Crystal & System & Method & Remark & Reaction energy per molecule (from the uncoated surface and the gas, negative if favourable) [eV] \\
\hline
bare Cu(100) & ordered monolayer of the alkyne C20H38 (R-C≡CH → RCC* + ½ H2, R = octadecyl), 3.94 molecules per nm², 1 per cell & optB88-vdW on rev-vdW-DF2 geometries & not checked against measurements & -3.10 \\